Calculated properties

ωB97X-D3(BJ) gives gaseous Si(OMe)3(dmp) (name: (3-dimethylaminopropyl)trimethoxysilane) a Hirshfeld charge of the silicon atom of 0.50 e, a q_min (Hirshfeld, one OMe ligand) of -0.18 e, a highest charge on one methoxido ligand from Hirshfeld population analysis of -0.15 e and a Hirshfeld charge on the 3-dimethylaminopropyl ligand of -0.02 e.